[harmonic transition-state theory on RPBE//rev-vdW-DF2] SiH4* → SiH3* + H* step on NiSi(111) with Ni/Si termination and a dmap precoverage of 1.9 nm⁻², 1.54 nm² cell, dmap: 1-dimethylamino-2-propoxide (remark: the layer rearranges into a lower form than its reference; the layer has a lower arrangement that the search missed): log10 of the reverse rate coefficient in s⁻¹ per surface site at 300 °C, for unit coverages of the reacting species = -0.5
[LAK on r2SCAN geometries] amorphous indium gallium oxide with an atomic In:Ga ratio of 1:5, Ga atom (bonded to 4 O; 3.71 Å from the defect) at interstitial H (charge -1; as H on metal; nearest metals Ga at 1.5 Å, Ga at 2.7 Å, Ga at 2.8 Å, Ga at 2.9 Å and Ga at 3.1 Å) (remark: such values missed their lab check; a learned potential made the glass; usually not the lowest form at this charge): ⁷¹Ga quadrupole coupling C_Q (eQV_zz/h) = 19.1 MHz
[r2SCAN ΔSCF on r2SCAN+rVV10 geometries] Si(100)(2×1) with 0.5 ML NH2 and 0.5 ML H paired on each dimer, with NH2 confined to one side of the row, surface N atom (bonded to 2 H and Si, and to Al of the adsorbate; donating an H bond to N; 0.1 Å below the adsorbate-free surface's top heavy atom) beside intact adsorbed AlMe3, coverage = 0.85/nm2 (remark: its lab check passed, but had no case like this): N 1s BE (vs. E_vac of the adsorbate-free surface, one-point calibration to experiment) = 403.18 eV
[PBEsol on rescaled r2SCAN geometries] AlSb in No. 216, cleavage fracture on (111) planes, stepped fracture surface, in-plane cell vectors of 8.73 and 8.73 Å at 60° to each other (remark: not checked against measurements; the clean faces are a reconstruction, which may need heat to form; may depend on the slab's thickness): relaxed cleavage energy (sum over both faces, most stable structure found in r2SCAN) = 1.45 J/m^2
[RPBE + transition-state theory with a kT/h prefactor] O vacancy near the amorphous SiO2/β-Ga2O3(-201) interface, 5.1 Å into the amorphous SiO2 from interface 1, total charge 0, reaction: Si-Si + H2 → Si-H + H-Si (remark: one path at one site in one model; not checked against measurements): log10 of the reverse-reaction rate per second with zero-point vibrational energy correction, 125 °C = -15.6, log10 of the reverse-reaction rate per second with zero-point vibrational energy correction, 400 °C = -3.7
[LAK on r2SCAN geometries] amorphous Ga2O3, O atom (bonded to 3 Ga; 3.85 Å from the defect) at interstitial H (charge +1; as a hydroxyl; nearest metals Ga at 2.5 Å, Ga at 2.5 Å, Ga at 2.7 Å, Ga at 2.9 Å and Ga at 3.1 Å) (remark: such values missed their lab check; a learned potential made the glass): electric quadrupole coupling constant C_Q of the O-17 nucleus = 6.10 MHz
[PBEsol on HSE06 geometries] HfSiO4 in No. 141, substitutional Co on the Hf site, charge -3, spin 1, about C2v symmetry, nucleus: Hf with 8 O at 2.00 to 2.36 Å, 3.4 Å from the atom with the most spin, mean of 2 alike: site spin magnetisation (Voronoi-cell integration) = -0.017 electrons
[HISS] MgO in No. 225, substitutional Ag on the Mg site, spin state with total moment 1 μB for defect charge 0 and 0 μB for defect charge -1 (remark: such values missed their lab check): emission linewidth at 0 K for electron capture by the 0 charge state = 0.77 eV, free-to-bound emission linewidth at 0 K (hole capture in charge state -1) = 0.70 eV